Computed values

Within r2SCAN, Sr2PuNbO6 [#12] is found to have a m(Pu) of 4.25 Bohr magnetons and a m(Nb) of 0.07 Bohr magnetons.
Cs3MoF6 [I4/mmm] was studied in r2SCAN+U, where its m(Mo) equals 1.72 Bohr magnetons.
Within r2SCAN, Rb3Y3NpO8 [#166] is found to have a m(Np) of 2.59 Bohr magnetons.
Ti2MnCo3 [#65] was studied in r2SCAN, where its m(Ti) equals -0.44 Bohr magnetons and its m(Mn) equals 3.48 Bohr magnetons.
CaSc5Al3 [#193] was studied in r2SCAN, where its m(Al) equals -0.03 Bohr magnetons.
Within r2SCAN+rVV10, Rb3LaPu2Se6 [C2/m] is found to have a m(Pu) of 4.84 Bohr magnetons.
Within r2SCAN, Nb4FeC2 [Cmcm] is found to have a m(Fe) of 2.07 Bohr magnetons.
Within r2SCAN, Ni4PdPt [#216] is found to have a m(Ni) of 0.78 Bohr magnetons, a m(Pd) of 0.15 Bohr magnetons and a m(Pt) of 0.25 Bohr magnetons.
Within r2SCAN+rVV10, CsMgNpTe3 [#63] is found to have a m(Np) of 3.86 Bohr magnetons.
YCo6Zn6 [#71] was studied in r2SCAN, where its m(Y) equals -0.11 Bohr magnetons.
Within r2SCAN, Y5Zn2Al [#140] is found to have a m(Al) of 0.04 Bohr magnetons.
Within r2SCAN, FePt2Cu [#166] is found to have a m(Fe) of 3.21 Bohr magnetons and a m(Pt) of 0.24 Bohr magnetons.
Rh2NbIn [Fm-3m] was studied in r2SCAN, where its m(Rh) equals 0.40 Bohr magnetons and its m(Nb) equals 0.24 Bohr magnetons.
Ba2CaCuSb2F14 [#15] was studied in r2SCAN, where its m(Cu) equals 0.76 Bohr magnetons.
Within r2SCAN, ZrTiBi [#63] is found to have a m(Zr) of 0.12 Bohr magnetons and a m(Ti) of 0.65 Bohr magnetons.
Eu4Mg4Fe3H22 [#215] was studied in r2SCAN, where its m(Eu) equals 6.62 Bohr magnetons and its m(Fe) equals 0.06 Bohr magnetons.
Within r2SCAN+rVV10, TlUH2Cl8 [#2] is found to have a m(U) of 1.09 Bohr magnetons.
Ba6Ag2Al [#69] was studied in r2SCAN+rVV10, where its m(Al) equals -0.06 Bohr magnetons.
Within r2SCAN, Ac6TcO12 [#148] is found to have a m(Tc) of 0.57 Bohr magnetons.
Zr2Ni3Rh3 [Pmmm] was studied in r2SCAN, where its m(Zr) equals -0.09 Bohr magnetons.
CrV2Se4S2 [#156] was studied in r2SCAN+rVV10, where its m(Cr) equals 2.28 Bohr magnetons.
Tl2UZr2Se6 [#12] was studied in r2SCAN+rVV10, where its m(U) equals 2.41 Bohr magnetons and its m(Zr) equals 0.26 Bohr magnetons.
Within r2SCAN+rVV10, Fr3P2 [#15] is found to have a m(P) of 0.15 Bohr magnetons.
Within r2SCAN, Co3Ni3Ir [#176] is found to have a m(Co) of 2.04 Bohr magnetons, a m(Ni) of 0.84 Bohr magnetons and a m(Ir) of 0.74 Bohr magnetons.
Within r2SCAN+rVV10, Pa2PI2 [P-3m1] is found to have a m(Pa) of 0.42 Bohr magnetons.
Zr6FeZn5 [Immm] was studied in r2SCAN, where its m(Fe) equals 1.94 Bohr magnetons.
RbTlNpBr6 [P-31c] was studied in r2SCAN+U, where its m(Np) equals 2.99 Bohr magnetons.
Sc5Co2Pt [#140] was studied in r2SCAN, where its m(Co) equals -0.66 Bohr magnetons.
Within r2SCAN, Ba3CaRh2O9 [#15] is found to have a m(Rh) of 0.88 Bohr magnetons.
Gd5Sb3 [P63/mcm] was studied in r2SCAN+rVV10, where its m(Sb) equals -0.14 Bohr magnetons.
MgTiCuIn [#99] was studied in r2SCAN, where its m(Ti) equals 0.72 Bohr magnetons and its m(Cu) equals 0.05 Bohr magnetons.
Within r2SCAN, CaFe3Si2 [#194] is found to have a m(Ca) of -0.05 Bohr magnetons and a m(Si) of -0.06 Bohr magnetons.